DFT results

formula  symmetry  system  theory  remark  result
Cl2 F2 La2 Se1  R3̄m  -1.2% uniaxial strain along [1-100]  LDA  -  mean atomic volume 21.3 Å³ per atom
gallium aluminum antimonide (Ga₆AlSb₇)  R3m  -  GGA-PBEsol  -  mean atomic volume 28.6 Å³ per atom
LaNi₃Cu₂ intermetallic  P6/mmm  -  GGA-PBEsol  -  bulk resistivity at room temperature 17.2 μΩ·cm
CsRbAg2BrCl3  Cm  -  HSE  without LO-TO splitting  top zone-centre optical mode 198 cm⁻¹